Relaxed structures from a DFT study of these cases:
- (cyclopentadienyl)trimethoxohafnium adsorbed on a full inhibitor layer of aniline (bound by aniline + OH* → C6H6N* + H2O; 4.2 per nm²) on amorphous HfO2 with 6.7 OH per nm²
- the reaction [C6H6N]* + HfCp(OMe)3 → OMe* + [C6H6N]Hf(C5H5)(OMe)2 (HfCp(OMe)3 = (cyclopentadienyl)trimethoxohafnium) at a full inhibitor layer of aniline (bound by aniline + OH* → C6H6N* + H2O; 4.2 per nm²) on amorphous HfO2 with 6.7 OH per nm²
- the reaction O-H* + HfCp(OMe)3 → O-Hf(C5H5)(OMe)2* + MeOH (HfCp(OMe)3 = (cyclopentadienyl)trimethoxohafnium) at a full inhibitor layer of aniline (bound by aniline + OH* → C6H6N* + H2O; 4.2 per nm²) on amorphous HfO2 with 6.7 OH per nm²
- the reaction O-H* + HfCp(OMe)3 → O-Hf(OMe)3* + CpH (HfCp(OMe)3 = (cyclopentadienyl)trimethoxohafnium) at a full inhibitor layer of aniline (bound by aniline + OH* → C6H6N* + H2O; 4.2 per nm²) on amorphous HfO2 with 6.7 OH per nm²
- (cyclopentadienyl)trimethoxohafnium adsorbed on a full inhibitor layer of aniline (bound by aniline + OH* → C6H6N* + H2O; 4.2 per nm²), less one molecule per cell, on amorphous HfO2 with 6.7 OH per nm²
- the reaction O-H* + HfCp(OMe)3 → O-Hf(C5H5)(OMe)2* + MeOH (HfCp(OMe)3 = (cyclopentadienyl)trimethoxohafnium) at a full inhibitor layer of aniline (bound by aniline + OH* → C6H6N* + H2O; 4.2 per nm²), less one molecule per cell, on amorphous HfO2 with 6.7 OH per nm²
- the reaction O-H* + HfCp(OMe)3 → O-Hf(OMe)3* + CpH (HfCp(OMe)3 = (cyclopentadienyl)trimethoxohafnium) at a full inhibitor layer of aniline (bound by aniline + OH* → C6H6N* + H2O; 4.2 per nm²), less one molecule per cell, on amorphous HfO2 with 6.7 OH per nm²
- the reaction [C6H6N]* + HfCp(OMe)3 → OMe* + [C6H6N]Hf(C5H5)(OMe)2 (HfCp(OMe)3 = (cyclopentadienyl)trimethoxohafnium) at a full inhibitor layer of aniline (bound by aniline + OH* → C6H6N* + H2O; 4.2 per nm²), less one molecule per cell, on amorphous HfO2 with 6.7 OH per nm²

They can include metastable forms and reference structures, such as a clean host or a free molecule. Learned potentials proposed many of the starting structures, and made any amorphous part.

A slab (C38H53Hf29N5O61), relaxed in r2SCAN+rVV10 with the first 49 atoms held:
186
Lattice="11.0452 0 0 -0.3012 10.8186 0 0 0 35" pbc="T T F"
H 3.936 6.808 6
O 4.147 7.473 6.655
H 0.503 1.544 7.021
H 2.618 3.776 7.005
O 1.034 0.885 7.479
O 1.971 3.436 7.627
H 6.892 8.544 7.691
O 1.544 9.102 7.87
O 9.528 8.735 8.066
Hf 3.057 7.979 8.209
H 4.377 10.627 8.22
O 2.018 6.307 8.3
O 4.565 9.685 8.311
O 6.901 8.257 8.61
Hf -0.088 9.996 8.559
O 10.165 4.413 8.75
Hf 2.333 1.742 8.914
O 4.261 1.958 8.916
Hf 1.026 4.792 8.981
H 6.879 6.044 8.958
O 9.872 0.572 9.287
O 6.962 5.309 9.578
O 7.571 2.533 9.751
Hf 8.725 8.243 9.782
O 1.72 0.124 9.932
Hf 5.617 9.168 10.042
O 1.548 3.061 10.13
Hf 8.717 4.309 10.109
O 3.958 7.954 10.117
Hf 5.618 2.347 10.356
O 9.403 6.454 10.389
O 10.53 9.066 10.431
O 5.564 0.263 10.567
Hf 8.797 1.012 10.78
O 7.66 9.826 10.836
O 0.983 5.385 10.872
O 5.046 4.194 10.951
O 6.887 7.56 10.973
O 9.74 2.813 11.216
Hf 6.206 5.764 11.69
O 1.466 8.172 11.661
Hf 0.733 10.249 11.7
Hf -0.152 6.857 11.828
Hf 0.517 3.438 11.92
O 7.726 4.499 11.956
O 4.279 2.079 12.061
O 6.846 1.814 12.203
Hf 3.387 7.977 12.179
O 5.192 9.052 12.168
O 9.964 0.188 12.263
O 1.004 1.494 12.351
O 4.177 6.126 12.351
Hf 5.156 0.294 12.645
O 10.276 5.036 12.581
O 2.789 10.181 12.553
Hf 4.045 3.955 12.815
O 9.398 8.109 12.793
Hf 7.377 8.695 12.756
O 2.073 4.036 13.158
O 6.746 6.891 13.475
O 6.699 10.461 13.509
Hf 7.476 3.155 13.568
O 5.805 4.34 13.612
O 0.434 9.918 13.725
O 0.37 6.869 13.909
Hf 10.775 1.072 13.986
O -0.055 3.153 14.189
O 8.849 1.756 14.3
O 2.995 8.099 14.266
O 4.452 0.028 14.559
Hf 10.23 5.146 14.561
O 3.869 2.825 14.808
O 8.282 4.703 14.823
Hf 10.143 8.616 14.751
Hf 2.221 10.069 14.777
O 6.49 1.906 14.944
O 7.93 8.752 14.875
H 5.687 4.976 14.999
O 1.573 1.234 15.087
Hf 1.871 3.343 15.101
Hf 7.901 0.155 15.172
O 3.222 5.256 15.216
Hf 7.474 6.667 15.376
Hf 1.883 6.803 15.381
O 9.616 10.541 15.377
O 9.484 6.825 15.6
O 0.751 5.018 15.789
O 0.94 8.634 15.843
Hf 4.854 1.485 15.903
O 5.806 5.4 15.922
H 7.523 3.541 16.634
O 6.519 0.153 16.71
N 3.106 10.668 16.854
Hf 4.156 4.844 17.01
H 3.878 10.034 17.077
O 2.544 3.463 17.157
N 6.882 7.455 17.243
H 0.848 0.552 17.261
N 2.751 6.684 17.434
H 5.937 7.209 17.519
H 3.501 7.376 17.512
H 9.43 8.205 17.529
H 6.301 10.432 17.518
N 5.137 2.86 17.675
C 7.552 3.329 17.693
H 2.23 2.849 17.836
H 9.633 3.804 17.86
H 0.483 5.406 18.021
C 2.825 0.285 18.061
C 1.485 0.691 18.125
C 7.367 8.399 18.117
C 8.725 8.76 18.139
H 4.457 2.556 18.375
C 6.385 2.947 18.359
C 8.741 3.486 18.395
C 1.888 6.946 18.532
H 6.075 5.726 18.712
C 0.722 6.197 18.722
N 5.069 5.586 18.764
C 6.513 9.045 19.043
C 9.191 9.734 19.006
H 10.252 9.951 19.013
H 5.473 8.725 19.101
H 4.645 0.102 19.203
C 3.604 0.416 19.224
C 0.974 1.265 19.288
H 10.98 1.574 19.302
H 3.084 8.556 19.299
C 2.182 7.969 19.436
C 6.453 2.686 19.729
H 2.776 4.566 19.666
C 8.794 3.257 19.767
C -0.114 6.469 19.797
H 10.022 5.89 19.918
C 6.989 10.032 19.9
C 8.332 10.395 19.878
C 4.659 5.546 20.081
H 5.558 2.376 20.257
H 9.72 3.399 20.313
C 3.085 0.971 20.385
C 1.767 1.418 20.421
C 7.641 2.845 20.426
C 3.419 4.984 20.436
H 9.003 0.34 20.55
C 1.343 8.234 20.507
H 6.316 10.513 20.603
C 0.19 7.482 20.699
H 6.437 6.463 20.875
C 5.465 6.045 21.121
H 1.59 9.043 21.188
H 3.731 1.062 21.251
H 1.362 1.871 21.318
H 7.656 2.639 21.49
H 10.573 7.697 21.528
C 2.979 4.984 21.75
H 7.877 8.237 21.729
H 2.003 4.571 21.979
H 5.291 3.11 22.223
C 5.029 6.016 22.436
O 5.617 1.139 22.762
C 3.777 5.503 22.765
H 3.505 8.389 22.768
C 7.876 8.443 22.804
C 5.107 2.422 23.052
H 8.84 8.895 23.064
O 6.832 9.307 23.132
H 2.809 0.04 23.164
H 4.022 2.395 23.221
H 5.676 6.415 23.21
H 7.785 7.494 23.345
C 3.562 8.968 23.679
H 3.431 5.501 23.792
H 5.578 2.845 23.949
C 3.032 10.261 23.896
Hf 5.56 10.449 23.995
C 4.183 8.549 24.884
H 4.685 7.606 25.042
C 3.336 10.649 25.22
O 6.82 0.486 25.427
H 3.39 0.778 25.678
C 4.045 9.587 25.832
C 6.982 0.924 26.739
H 7.428 1.924 26.753
H 4.434 9.582 26.84
H 7.642 0.25 27.296
H 6.02 0.975 27.265

A slab (C38H53Hf29N5O61), relaxed in r2SCAN+rVV10 with the first 49 atoms held:
186
Lattice="11.0452 0 0 -0.3012 10.8186 0 0 0 35" pbc="T T F"
H 3.936 6.808 6
O 4.147 7.473 6.655
H 0.503 1.544 7.021
H 2.618 3.776 7.005
O 1.034 0.885 7.479
O 1.971 3.436 7.627
H 6.892 8.544 7.691
O 1.544 9.102 7.87
O 9.528 8.735 8.066
Hf 3.057 7.979 8.209
H 4.377 10.627 8.22
O 2.018 6.307 8.3
O 4.565 9.685 8.311
O 6.901 8.257 8.61
Hf -0.088 9.996 8.559
O 10.165 4.413 8.75
Hf 2.333 1.742 8.914
O 4.261 1.958 8.916
Hf 1.026 4.792 8.981
H 6.879 6.044 8.958
O 9.872 0.572 9.287
O 6.962 5.309 9.578
O 7.571 2.533 9.751
Hf 8.725 8.243 9.782
O 1.72 0.124 9.932
Hf 5.617 9.168 10.042
O 1.548 3.061 10.13
Hf 8.717 4.309 10.109
O 3.958 7.954 10.117
Hf 5.618 2.347 10.356
O 9.403 6.454 10.389
O 10.53 9.066 10.431
O 5.564 0.263 10.567
Hf 8.797 1.012 10.78
O 7.66 9.826 10.836
O 0.983 5.385 10.872
O 5.046 4.194 10.951
O 6.887 7.56 10.973
O 9.74 2.813 11.216
Hf 6.206 5.764 11.69
O 1.466 8.172 11.661
Hf 0.733 10.249 11.7
Hf -0.152 6.857 11.828
Hf 0.517 3.438 11.92
O 7.726 4.499 11.956
O 4.279 2.079 12.061
O 6.846 1.814 12.203
Hf 3.387 7.977 12.179
O 5.192 9.052 12.168
O 9.963 0.187 12.262
O 1.003 1.494 12.349
O 4.177 6.126 12.35
Hf 5.153 0.294 12.647
O 10.276 5.036 12.581
O 2.79 10.182 12.554
Hf 4.045 3.955 12.815
O 9.398 8.109 12.789
Hf 7.377 8.697 12.756
O 2.074 4.039 13.158
O 6.745 6.891 13.473
O 6.696 10.462 13.512
Hf 7.474 3.153 13.569
O 5.805 4.339 13.612
O 0.435 9.918 13.724
O 0.369 6.871 13.908
Hf 10.774 1.072 13.985
O -0.055 3.153 14.188
O 8.848 1.753 14.299
O 2.996 8.102 14.266
O 4.45 0.037 14.563
Hf 10.229 5.145 14.561
Hf 10.142 8.615 14.747
O 3.869 2.829 14.816
O 8.283 4.697 14.825
Hf 2.221 10.074 14.779
O 6.49 1.908 14.95
O 7.931 8.753 14.87
H 5.684 4.968 15.01
O 1.574 1.236 15.082
Hf 1.871 3.343 15.102
Hf 7.899 0.154 15.175
O 3.227 5.261 15.219
Hf 7.471 6.657 15.368
Hf 1.882 6.804 15.378
O 9.617 10.542 15.375
O 9.481 6.824 15.595
O 0.752 5.019 15.785
O 0.941 8.635 15.842
Hf 4.852 1.489 15.914
O 5.807 5.391 15.93
H 7.524 3.452 16.647
O 6.515 0.157 16.714
N 3.102 10.688 16.86
Hf 4.145 4.848 17.018
H 3.859 10.04 17.093
H 0.845 0.589 17.24
O 2.536 3.468 17.158
N 6.875 7.462 17.223
N 2.725 6.663 17.44
H 5.929 7.217 17.494
H 3.471 7.357 17.535
H 9.41 8.275 17.479
H 6.284 10.427 17.515
N 5.123 2.868 17.699
C 7.547 3.282 17.713
H 2.222 2.853 17.838
H 9.641 3.699 17.863
C 2.811 0.314 18.063
C 1.474 0.727 18.11
H 0.486 5.328 18.057
C 7.351 8.409 18.095
C 8.697 8.814 18.092
H 4.438 2.56 18.394
C 6.367 2.96 18.39
C 8.739 3.432 18.409
C 1.839 6.929 18.52
N 5.085 5.641 18.741
H 6.089 5.782 18.653
C 0.694 6.153 18.726
C 9.142 9.817 18.935
H 10.192 10.08 18.912
C 6.494 9.02 19.041
H 5.469 8.661 19.118
H 4.617 0.119 19.219
C 3.578 0.441 19.234
H 2.978 8.602 19.229
C 0.955 1.308 19.267
H 10.962 1.624 19.272
C 2.091 7.995 19.383
H 2.776 4.678 19.693
C 6.422 2.77 19.774
C 8.785 3.262 19.79
C -0.168 6.454 19.774
C 8.274 10.454 19.817
H 9.982 5.857 19.907
C 6.953 10.027 19.882
C 4.757 5.464 20.071
H 5.51 2.551 20.32
H 9.713 3.397 20.333
C 3.047 0.992 20.392
C 1.733 1.452 20.41
C 3.519 4.915 20.45
C 1.231 8.291 20.429
H 8.92 0.44 20.451
C 7.617 2.925 20.463
C 0.092 7.518 20.631
H 6.273 10.485 20.592
H 6.639 6.184 20.825
C 5.674 5.764 21.096
H 1.455 9.132 21.078
H 4.324 9.23 21.062
H 3.655 1.055 21.287
H 1.321 1.882 21.313
H 10.448 7.757 21.432
H 7.624 2.799 21.54
H 10.497 10.354 21.526
C 3.22 4.671 21.782
H 2.256 4.245 22.038
H 3.864 7.861 22.08
C 4.266 8.879 22.098
C 5.375 5.502 22.423
H 5.286 8.839 22.5
H 10.234 0.834 22.595
C 10.387 10.653 22.573
C 4.145 4.953 22.783
O 3.468 9.743 22.85
H 9.686 9.957 23.052
H 6.111 5.729 23.187
H 1.715 6.947 23.176
O 0.573 10.663 23.218
H 3.913 4.746 23.82
C 1.688 7.443 24.136
Hf 2.079 9.934 24.183
H 10.597 8.034 24.343
C 0.552 8.017 24.75
H 3.815 7.363 24.777
C 2.799 7.663 24.987
O 2.983 0.568 25.289
C 0.96 8.605 25.972
C 2.352 8.377 26.121
H 4.428 1.721 26.174
C 3.422 1.33 26.364
H 2.753 2.18 26.534
H 0.325 9.137 26.666
H 2.964 8.715 26.943
H 3.456 0.734 27.285

A slab (C38H53Hf29N5O61), relaxed in r2SCAN+rVV10 with the first 49 atoms held:
186
Lattice="11.0452 0 0 -0.3012 10.8186 0 0 0 35" pbc="T T F"
H 3.936 6.808 6
O 4.147 7.473 6.655
H 0.503 1.544 7.021
H 2.618 3.776 7.005
O 1.034 0.885 7.479
O 1.971 3.436 7.627
H 6.892 8.544 7.691
O 1.544 9.102 7.87
O 9.528 8.735 8.066
Hf 3.057 7.979 8.209
H 4.377 10.627 8.22
O 2.018 6.307 8.3
O 4.565 9.685 8.311
O 6.901 8.257 8.61
Hf -0.088 9.996 8.559
O 10.165 4.413 8.75
Hf 2.333 1.742 8.914
O 4.261 1.958 8.916
Hf 1.026 4.792 8.981
H 6.879 6.044 8.958
O 9.872 0.572 9.287
O 6.962 5.309 9.578
O 7.571 2.533 9.751
Hf 8.725 8.243 9.782
O 1.72 0.124 9.932
Hf 5.617 9.168 10.042
O 1.548 3.061 10.13
Hf 8.717 4.309 10.109
O 3.958 7.954 10.117
Hf 5.618 2.347 10.356
O 9.403 6.454 10.389
O 10.53 9.066 10.431
O 5.564 0.263 10.567
Hf 8.797 1.012 10.78
O 7.66 9.826 10.836
O 0.983 5.385 10.872
O 5.046 4.194 10.951
O 6.887 7.56 10.973
O 9.74 2.813 11.216
Hf 6.206 5.764 11.69
O 1.466 8.172 11.661
Hf 0.733 10.249 11.7
Hf -0.152 6.857 11.828
Hf 0.517 3.438 11.92
O 7.726 4.499 11.956
O 4.279 2.079 12.061
O 6.846 1.814 12.203
Hf 3.387 7.977 12.179
O 5.192 9.052 12.168
O 9.965 0.187 12.261
O 4.178 6.126 12.35
O 1.004 1.495 12.351
Hf 5.152 0.293 12.648
O 10.275 5.036 12.58
O 2.79 10.182 12.555
Hf 4.045 3.955 12.813
O 9.397 8.109 12.788
Hf 7.377 8.697 12.755
O 2.073 4.04 13.159
O 6.744 6.89 13.471
O 6.696 10.461 13.513
Hf 7.474 3.152 13.57
O 5.804 4.337 13.613
O 0.434 9.918 13.724
O 0.368 6.87 13.907
Hf 10.775 1.071 13.986
O -0.055 3.152 14.188
O 8.849 1.752 14.299
O 2.996 8.101 14.265
O 4.45 0.036 14.565
Hf 10.229 5.143 14.56
Hf 10.14 8.615 14.746
O 3.868 2.826 14.818
O 8.283 4.695 14.826
Hf 2.22 10.075 14.78
O 7.933 8.75 14.868
O 6.491 1.906 14.951
H 5.679 4.967 15.007
O 1.573 1.234 15.084
Hf 1.873 3.344 15.101
Hf 7.9 0.154 15.177
O 3.228 5.259 15.22
Hf 7.47 6.655 15.365
Hf 1.881 6.804 15.377
O 9.617 10.54 15.375
O 9.48 6.822 15.593
O 0.752 5.019 15.783
O 0.941 8.634 15.842
Hf 4.854 1.489 15.915
O 5.805 5.39 15.928
O 6.518 0.155 16.717
H 7.505 3.487 16.666
N 3.108 10.686 16.861
Hf 4.143 4.846 17.019
H 3.867 10.037 17.081
O 2.527 3.471 17.159
N 6.872 7.466 17.216
H 0.864 0.625 17.257
N 2.719 6.661 17.44
H 5.914 7.25 17.467
H 3.462 7.357 17.54
H 9.417 8.245 17.478
H 6.297 10.436 17.526
N 5.108 2.862 17.707
C 7.53 3.29 17.728
H 2.234 2.828 17.823
H 9.623 3.714 17.887
H 0.473 5.329 18.032
C 2.824 0.292 18.074
C 1.493 0.726 18.133
C 7.358 8.403 18.094
C 8.71 8.787 18.097
H 4.423 2.549 18.399
C 6.353 2.945 18.399
C 8.723 3.427 18.426
C 1.842 6.906 18.531
H 6.088 5.818 18.632
N 5.091 5.647 18.733
C 0.692 6.133 18.724
C 9.169 9.776 18.95
H 10.222 10.025 18.931
C 6.509 9.019 19.042
H 5.478 8.675 19.114
H 4.628 0.044 19.222
C 3.593 0.377 19.248
C 0.979 1.271 19.309
H 10.99 1.6 19.322
H 3 8.549 19.28
C 2.109 7.945 19.422
H 2.796 4.666 19.704
C 6.411 2.718 19.777
C 8.772 3.219 19.802
C -0.159 6.408 19.788
C 8.31 10.415 19.838
H 9.988 5.814 19.911
C 6.982 10.009 19.896
C 4.786 5.44 20.064
H 5.501 2.479 20.318
H 9.701 3.343 20.347
C 3.065 0.891 20.425
H 8.968 0.387 20.484
C 1.756 1.363 20.458
C 7.607 2.858 20.468
C 3.555 4.88 20.452
C 1.258 8.217 20.482
H 6.306 10.471 20.608
C 0.116 7.446 20.672
H 6.678 6.151 20.802
C 5.719 5.722 21.08
H 4.321 9.201 21.118
H 1.494 9.037 21.153
H 3.674 0.918 21.322
H 1.347 1.764 21.376
H 7.617 2.702 21.541
H 10.482 7.664 21.488
H 10.532 10.281 21.56
C 3.283 4.601 21.783
H 2.324 4.168 22.046
H 3.913 7.8 22.12
C 4.294 8.828 22.149
C 5.445 5.426 22.405
H 5.322 8.803 22.528
C 10.405 10.537 22.617
H 10.243 0.713 22.675
C 4.225 4.863 22.774
O 3.494 9.662 22.934
H 1.816 6.818 23.123
H 9.704 9.815 23.059
H 6.194 5.639 23.16
O 0.582 10.53 23.279
H 4.011 4.631 23.81
C 1.738 7.279 24.097
H 10.629 7.821 24.231
Hf 2.073 9.771 24.245
C 0.566 7.81 24.681
H 3.838 7.216 24.829
C 2.808 7.49 25.003
O 2.929 0.354 25.44
C 0.908 8.358 25.941
C 2.296 8.151 26.142
C 3.266 1.03 26.607
H 4.32 1.33 26.588
H 0.233 8.851 26.626
H 2.655 1.933 26.716
H 2.866 8.471 27.003
H 3.105 0.4 27.493

A slab (C38H53Hf29N5O61), relaxed in r2SCAN+rVV10 with the first 49 atoms held:
186
Lattice="11.0452 0 0 -0.3012 10.8186 0 0 0 35" pbc="T T F"
H 3.936 6.808 6
O 4.147 7.473 6.655
H 0.503 1.544 7.021
H 2.618 3.776 7.005
O 1.034 0.885 7.479
O 1.971 3.436 7.627
H 6.892 8.544 7.691
O 1.544 9.102 7.869
O 9.528 8.735 8.066
Hf 3.057 7.979 8.209
H 4.377 10.627 8.22
O 2.018 6.307 8.3
O 4.565 9.685 8.311
O 6.901 8.257 8.61
Hf -0.088 9.996 8.559
O 10.165 4.413 8.75
Hf 2.333 1.742 8.914
O 4.261 1.958 8.916
Hf 1.026 4.792 8.981
H 6.879 6.044 8.958
O 9.872 0.572 9.287
O 6.962 5.309 9.578
O 7.571 2.533 9.751
Hf 8.725 8.243 9.782
O 1.72 0.124 9.932
Hf 5.617 9.168 10.042
O 1.548 3.061 10.13
Hf 8.717 4.309 10.109
O 3.958 7.954 10.117
Hf 5.618 2.347 10.356
O 9.403 6.454 10.389
O 10.53 9.066 10.431
O 5.564 0.263 10.567
Hf 8.797 1.012 10.78
O 7.66 9.826 10.836
O 0.983 5.385 10.872
O 5.046 4.194 10.951
O 6.887 7.56 10.973
O 9.74 2.813 11.216
Hf 6.206 5.764 11.69
O 1.466 8.172 11.661
Hf 0.733 10.249 11.7
Hf -0.152 6.857 11.828
Hf 0.517 3.438 11.92
O 7.726 4.499 11.956
O 4.279 2.079 12.061
O 6.846 1.814 12.203
Hf 3.387 7.977 12.179
O 5.192 9.052 12.168
O 9.974 0.184 12.248
O 1.009 1.504 12.379
O 4.132 6.141 12.359
O 10.3 5.046 12.618
O 2.787 10.165 12.594
Hf 5.172 0.325 12.662
Hf 4 3.949 12.738
O 9.388 8.101 12.777
Hf 7.351 8.7 12.765
O 2.037 4.109 13.206
O 6.73 6.9 13.448
O 5.765 4.39 13.518
Hf 7.4 3.183 13.609
O 6.651 10.464 13.553
O 0.417 9.896 13.733
O 0.404 6.902 13.931
Hf 10.712 1.054 13.986
O 8.788 1.744 14.271
O -0.069 3.116 14.267
O 3.003 8.083 14.333
O 4.382 0.28 14.544
O 3.849 2.977 14.596
Hf 10.319 5.121 14.583
Hf 10.057 8.608 14.727
Hf 2.25 10.161 14.743
O 8.34 4.691 14.779
O 7.919 8.738 14.851
O 6.411 2.02 15.031
O 1.545 1.157 15.101
Hf 1.922 3.186 15.143
Hf 7.836 0.196 15.208
H 5.503 5.022 15.153
Hf 7.419 6.581 15.35
O 9.562 10.547 15.366
Hf 1.798 7.011 15.479
O 9.517 6.791 15.59
O 1.048 5.022 15.679
O 5.759 5.528 15.949
O 0.892 8.671 15.921
Hf 4.689 1.728 16.006
H 7.272 3.729 16.534
O 6.453 0.148 16.715
H 4.092 10.107 16.818
N 3.224 10.644 16.784
O 3.007 3.015 16.904
H 9.677 3.846 17.048
N 3.069 6.267 17.223
H 3.968 6.751 17.224
N 6.952 7.455 17.221
H 9.469 8.331 17.281
H 1.026 0.363 17.507
C 7.641 3.326 17.461
H 6.292 10.444 17.522
H 6.07 7.108 17.581
H 0.507 5.678 17.654
C 8.991 3.399 17.764
N 5.37 2.639 18.002
C 8.814 8.792 18.009
C 3.062 0.024 18.094
C 7.479 8.372 18.088
C 1.727 0.344 18.335
Hf 3.847 4.33 18.276
H 6.231 5.22 18.28
C 2.249 6.781 18.285
C 6.739 2.737 18.351
C 0.901 6.398 18.359
H 4.928 2.019 18.691
H 10.421 9.834 18.899
C 9.476 2.937 18.98
N 5.512 5.416 18.977
C 9.368 9.61 18.975
H 4.695 10.573 19.004
C 6.712 8.906 19.149
C 3.955 0.004 19.179
H 10.53 3.013 19.209
H 3.79 7.949 19.21
C 0.077 6.914 19.348
C 2.751 7.648 19.257
H 5.685 8.578 19.253
H 10.074 6.643 19.357
H 8.108 5.256 19.476
C 1.307 0.618 19.625
C 7.227 2.273 19.573
H 0.258 0.837 19.785
C 8.575 2.393 19.888
O 3.039 3.993 19.958
C 6.164 5.929 20.098
C 7.28 9.703 20.128
C 8.624 10.056 20.058
C 7.557 5.787 20.245
H 6.54 1.828 20.283
C 0.591 7.754 20.324
C 1.936 8.098 20.284
H 0.303 4.777 20.409
C 3.529 0.301 20.463
C 2.192 0.6 20.695
H 9.083 10.647 20.84
H 8.918 2.062 20.859
H 5.333 4.124 20.903
H 4.393 6.7 21.04
H 2.352 8.75 21.04
H 6.671 10.027 20.966
C 5.468 6.597 21.117
H -0.058 8.149 21.097
H 0.118 2.212 21.151
H 4.234 0.302 21.288
C 0.429 4.395 21.406
C 8.217 6.296 21.351
H 9.286 6.144 21.45
O 5.054 3.459 21.553
H 1.85 0.797 21.7
C 0.354 3.038 21.794
Hf 2.789 3.749 22.014
H 7.02 3.371 22.201
C 6.144 7.125 22.208
C 7.519 6.982 22.339
C 0.751 5.153 22.547
C 6.019 3.47 22.621
H 0.911 6.219 22.568
O 3.378 2.182 23.048
O 3.575 5.242 22.98
H 5.586 7.66 22.967
C 0.609 2.962 23.178
H 5.94 4.401 23.182
H 3.287 7.263 23.214
H 8.038 7.394 23.196
H 5.78 2.623 23.258
C 0.87 4.263 23.645
H 2.528 0.468 23.822
H 0.633 2.06 23.769
C 3.371 6.34 23.804
C 3.165 1.318 24.111
H 2.458 6.247 24.405
H 4.119 0.903 24.464
H 4.215 6.457 24.493
H 1.133 4.528 24.658
H 2.686 1.817 24.964

A slab (C37H49Hf29N5O60), relaxed in r2SCAN+rVV10 with the first 49 atoms held:
180
Lattice="11.0452 0 0 -0.3012 10.8186 0 0 0 35" pbc="T T F"
H 3.936 6.808 6
O 4.147 7.473 6.655
H 0.503 1.544 7.021
H 2.618 3.776 7.005
O 1.034 0.885 7.479
O 1.971 3.436 7.627
H 6.892 8.544 7.691
O 1.544 9.102 7.869
O 9.528 8.735 8.066
Hf 3.057 7.979 8.209
H 4.377 10.627 8.22
O 2.018 6.307 8.3
O 4.565 9.685 8.311
O 6.901 8.257 8.61
Hf -0.088 9.996 8.559
O 10.165 4.413 8.75
Hf 2.333 1.742 8.914
O 4.261 1.958 8.916
Hf 1.026 4.792 8.981
H 6.879 6.044 8.958
O 9.872 0.572 9.287
O 6.962 5.309 9.578
O 7.571 2.533 9.751
Hf 8.725 8.243 9.782
O 1.72 0.124 9.932
Hf 5.617 9.168 10.042
O 1.548 3.061 10.13
Hf 8.717 4.309 10.109
O 3.958 7.954 10.117
Hf 5.618 2.347 10.356
O 9.403 6.454 10.389
O 10.53 9.066 10.431
O 5.564 0.263 10.567
Hf 8.797 1.012 10.78
O 7.66 9.826 10.836
O 0.983 5.385 10.872
O 5.046 4.194 10.951
O 6.887 7.56 10.973
O 9.74 2.813 11.216
Hf 6.206 5.764 11.69
O 1.466 8.172 11.661
Hf 0.733 10.249 11.7
Hf -0.152 6.857 11.828
Hf 0.517 3.438 11.92
O 7.726 4.499 11.956
O 4.279 2.079 12.061
O 6.846 1.814 12.203
Hf 3.387 7.977 12.179
O 5.192 9.052 12.168
O 9.98 0.187 12.241
O 1.014 1.508 12.378
O 4.136 6.145 12.362
O 10.298 5.048 12.623
O 2.787 10.17 12.599
Hf 5.162 0.324 12.668
Hf 4.01 3.951 12.737
O 9.382 8.105 12.77
Hf 7.344 8.695 12.774
O 2.045 4.113 13.195
O 5.775 4.397 13.522
O 6.729 6.888 13.465
Hf 7.407 3.178 13.6
O 6.649 10.468 13.551
O 0.419 9.901 13.73
O 0.397 6.909 13.931
Hf 10.711 1.056 13.98
O 8.788 1.735 14.274
O -0.065 3.118 14.262
O 2.997 8.092 14.341
O 4.381 0.267 14.56
O 3.861 2.955 14.564
Hf 10.323 5.117 14.588
Hf 10.041 8.608 14.722
O 8.352 4.646 14.821
O 7.908 8.74 14.85
Hf 2.239 10.17 14.752
O 6.42 2.032 15.016
O 1.54 1.167 15.102
Hf 1.941 3.189 15.117
Hf 7.836 0.18 15.209
H 5.521 4.903 15.236
Hf 7.405 6.513 15.363
O 9.565 10.547 15.35
Hf 1.78 7.02 15.474
O 9.491 6.781 15.565
O 1.067 5.025 15.651
O 0.871 8.684 15.913
Hf 4.717 1.733 16.007
O 5.777 5.392 16.041
H 7.571 3.193 16.592
O 6.408 0.172 16.682
N 3.18 10.723 16.825
O 3.07 3.064 16.862
H 4.018 10.143 16.898
N 3.094 6.281 17.2
H 3.904 6.903 17.24
N 6.986 7.413 17.223
H 9.452 8.432 17.208
H 9.859 3.511 17.444
H 1.068 0.798 17.499
H 6.231 10.497 17.511
C 7.771 3.074 17.645
H 6.146 7.019 17.638
H 0.801 5.053 17.852
C 8.754 8.951 17.854
N 5.399 2.636 18.012
C 7.456 8.438 17.996
C 3.025 0.19 18.12
C 9.055 3.272 18.137
C 2.101 6.746 18.136
Hf 3.963 4.424 18.152
C 1.738 0.684 18.343
C 0.92 6.013 18.331
H 6.404 5.183 18.393
C 6.718 2.761 18.51
H 10.238 10.318 18.513
H 4.872 2.084 18.699
H 3.2 8.484 18.724
C 9.219 9.982 18.654
C 2.273 7.936 18.837
N 5.606 5.448 18.969
C 6.652 9.026 18.999
H 4.592 10.507 19.061
C 3.885 0.053 19.222
C -0.079 6.505 19.159
H 5.662 8.617 19.166
H 10.052 5.936 19.273
C 9.316 3.185 19.498
C 1.324 0.991 19.628
C 1.272 8.416 19.661
C 8.429 10.522 19.657
H 0.306 1.334 19.77
O 2.935 4.252 19.761
H 8.126 5.512 19.751
C 0.085 7.714 19.816
C 7.14 10.025 19.827
C 6.988 2.669 19.88
H 10.314 3.376 19.868
C 6.093 6.078 20.101
H 1.422 9.343 20.191
H 9.105 0.49 20.295
C 8.268 2.888 20.367
C 7.463 6.055 20.412
H 10.335 8.114 20.433
C 3.463 0.353 20.507
H 6.168 2.479 20.568
H 6.507 10.418 20.617
C 2.17 0.814 20.719
H 4.206 6.902 20.686
C 5.253 6.817 20.941
H 4.139 0.206 21.342
H 8.447 2.847 21.437
H 0.249 2.375 21.523
C 7.957 6.712 21.528
H 1.822 0.989 21.724
Hf 2.528 4.579 21.696
H 10.349 4.874 21.653
H 9.021 6.682 21.739
O 2.474 6.489 21.843
H 2.833 8.492 22.034
C 5.748 7.454 22.069
C 0.55 3.12 22.238
C 0.03 4.435 22.322
O 4.217 4.072 22.408
C 7.104 7.409 22.377
C 2.272 7.686 22.519
H 1.212 7.968 22.51
H 6.194 4.582 22.586
H 5.069 8.009 22.707
C 5.417 4.023 23.119
H 5.745 2.983 23.234
C 1.467 2.944 23.304
H 7.491 7.92 23.25
C 0.613 5.058 23.445
H 2.04 2.057 23.526
H 2.605 7.61 23.561
H 0.442 6.076 23.759
C 1.505 4.148 24.043
H 5.301 4.46 24.117
H 2.135 4.342 24.899
